DFT results

Within DFT (PBEsol), a sheet of BiSbSe3 is found to have a calculated band gap of 0.61 eV.
monoclinic Sn2GeSiO8 (Pm, #6) (+1.5% biaxial strain in the (001) plane) was studied in GW (G0W0@PBE), where its calculated band gap equals 3.09 eV.
orthorhombic Ba2TiSnO6 (Amm2, #38) (+2.4% uniaxial strain along [100]) was studied in DFT (PBEsol), where its volume equals 13.6 Å³/atom.
Within PET-OMAD-S (machine-learned potential), rhombohedral ordered In0.4Ga0.6P (R3m, #160) (at 6 GPa) is found to have a volume of 20.7 Å³/atom.
Within GFN1-xTB (tight binding), trigonal PtS2 (P-3m1, #164) (+3% uniaxial strain along [1-100]) is found to have an energy relative to the unstrained cell of -198.2 meV/atom and a uniaxial stress, positive in tension of -1.937 GPa.
Within HSE06@PBE, a two-dimensional crystal of TlGaTe2 (+1.5% uniaxial strain in its plane, at right angles to a shortest lattice vector, other dimensions held) (remark: doubtful) is found to have an electron affinity of 3.87 eV.
cubic KMgWNbO6 (F-43m, #216) was studied in PET-OMat-S (machine-learned potential) (remark: without LO-TO splitting), where its highest zone-center phonon frequency equals 775 cm-1.
spinel Co2SiO4 (+2% uniaxial strain along [001]) was studied in MACE-MPA-0 (machine-learned potential), where its energy relative to the unstrained cell equals 1.881 meV/atom and its uniaxial stress, positive in tension equals 2.955 GPa.